bare W(110) surface, one impact of a neutral 25 eV F atom, incident along the normal, on a line that passes 0.87 Å from W at the top and 0.84 Å from W 2.1 Å below the top, slab at 0 K / r2SCAN molecular dynamics (remark: not checked against measurements; one trajectory, not a mean) / kinetic energy of the scattered F: 17.71 eV / E<sub>f</sub>/E<sub>i</sub> of the scattered F: 70.8 % / polar exit angle θ<sub>f</sub> of scattered F, measured from the normal: 61 deg / angle between the incoming and outgoing velocity vectors of the reflected fluorine: 119 deg